Calculated properties

TiTa4C5 [I4/m, tetragonal] by DFT-r2SCAN -> volumetric mass density 12.64 g/cc, energy above the lowest-energy combination of other phases -2 meV per atom, cohesive energy E_c 8.25 eV atom⁻¹, DOS(E_F) 0.30 per eV per atom
Rh6BeAs4 [P-6m2, hexagonal] by DFT-r2SCAN -> volumetric mass density 9.25 g/cc, energy above the lowest-energy combination of other phases 94 meV per atom, cohesive energy E_c 4.83 eV atom⁻¹, DOS(E_F) 0.42 per eV per atom
K5Br7 [C2/m, monoclinic] by r2SCAN+rVV10 -> volumetric mass density 2.90 g/cc, energy above the lowest-energy combination of other phases 47 meV per atom, cohesive energy E_c 2.87 eV atom⁻¹
AlPS [Pnma] by BEEF-vdW -> volumetric mass density 2.13 g/cc
LuZn2Al [Fm-3m, cubic] by DFT-PBE -> volumetric mass density 7.74 g/cc, energy above the lowest-energy combination of other phases 98 meV per atom, cohesive energy E_c 2.71 eV atom⁻¹, DOS(E_F) 0.16 per eV per atom
Pa5Bi3Sb [P63/mcm, hexagonal] by r2SCAN+rVV10 -> volumetric mass density 13.00 g/cc, energy above the lowest-energy combination of other phases 33 meV per atom, cohesive energy E_c 5.30 eV atom⁻¹, DOS(E_F) 1.10 per eV per atom
NaBF4 [I41/a] by DFT-r2SCAN -> volumetric mass density 2.85 g/cc, cohesive energy E_c 4.96 eV atom⁻¹ [observed: NaBF4 (ferruccite, Cmcm): density 2.511 g/cm³ (calculated from unit cell, X-ray density)]
TiAu2Cd [Fm-3m, cubic] by DFT-PBE -> volumetric mass density 12.71 g/cc, energy above the lowest-energy combination of other phases 47 meV per atom, cohesive energy E_c 3.33 eV atom⁻¹, DOS(E_F) 0.59 per eV per atom
Ba3Mg [Pm-3m, cubic] by DFT-r2SCAN -> volumetric mass density 3.55 g/cc, cohesive energy E_c 1.90 eV atom⁻¹
Hf2SnC MAX phase by DFT-r2SCAN -> volumetric mass density 11.69 g/cc, energy above the lowest-energy combination of other phases -24 meV per atom, cohesive energy E_c 6.73 eV atom⁻¹, DOS(E_F) 0.37 per eV per atom [observed: density 11.8 g/cm³]
KHfSeS [P21/m, monoclinic] by r2SCAN+rVV10 -> volumetric mass density 5.91 g/cc, cohesive energy E_c 4.95 eV atom⁻¹, DOS(E_F) 0.349 per eV per atom
Ti4In2BC [P-3m1] by DFT-r2SCAN -> volumetric mass density 5.91 g/cc, cohesive energy E_c 5.29 eV atom⁻¹, DOS(E_F) 0.477 per eV per atom
MoOsB2C [P63mc, hexagonal] by DFT-PBE -> volumetric mass density 11.03 g/cc, energy above the lowest-energy combination of other phases 226 meV per atom, cohesive energy E_c 7.09 eV atom⁻¹, DOS(E_F) 0.31 per eV per atom
Sc3B4 [Immm] by DFT-r2SCAN -> volumetric mass density 3.53 g/cc, cohesive energy E_c 5.96 eV atom⁻¹
Ta2VN3 [P-62m, hexagonal] by DFT-r2SCAN -> volumetric mass density 11.64 g/cc, cohesive energy E_c 7.14 eV atom⁻¹, DOS(E_F) 0.183 per eV per atom
Ti2Pd3Pt3 [P63/mmc, hexagonal] by DFT-PBEsol -> volumetric mass density 14.19 g/cc, DOS(E_F) 0.18 per eV per atom
BaAg2GeS4 [I-42m, tetragonal] by r2SCAN+rVV10 -> volumetric mass density 4.95 g/cc, energy above the lowest-energy combination of other phases -31 meV per atom, cohesive energy E_c 4.05 eV atom⁻¹ [observed: density 4.898 g/cm³ (tetragonal, calculated from X-ray cell)]
AgInTe [Pnma, orthorhombic] by DFT-r2SCAN -> volumetric mass density 6.96 g/cc, energy above the lowest-energy combination of other phases 172 meV per atom, cohesive energy E_c 2.66 eV atom⁻¹
CsCl-type KH [Pm-3m, cubic] by r2SCAN+rVV10 -> volumetric mass density 1.79 g/cc, energy above the lowest-energy combination of other phases 44 meV per atom, cohesive energy E_c 1.89 eV atom⁻¹ [observed: KH (Fm-3m): cohesive energy 1.89 eV per atom; KH (rock salt, Fm-3m): density 1.43 g/cm³ (X-ray density)]
GaSe [C2/m] by r2SCAN+rVV10 -> volumetric mass density 4.70 g/cc, energy above the lowest-energy combination of other phases 28 meV per atom, cohesive energy E_c 3.52 eV atom⁻¹ [observed: GaSe (hexagonal (lamellar)): density 5.01 g/cm³]
NaLi2NbSe4 [C2, monoclinic] by r2SCAN+rVV10 -> volumetric mass density 4.26 g/cc, energy above the lowest-energy combination of other phases 31 meV per atom, cohesive energy E_c 3.89 eV atom⁻¹
ZnVO2(PO4) [P1] by DFT-r2SCAN -> volumetric mass density 3.06 g/cc
Na5Sn2 [R-3m] by DFT-r2SCAN -> volumetric mass density 3.11 g/cc, energy above the lowest-energy combination of other phases -1 meV per atom, cohesive energy E_c 1.94 eV atom⁻¹, DOS(E_F) 0.25 per eV per atom
BeGa2O4 [P-3m1, trigonal] by DFT-r2SCAN -> volumetric mass density 5.54 g/cc, energy above the lowest-energy combination of other phases 77 meV per atom, cohesive energy E_c 5.24 eV atom⁻¹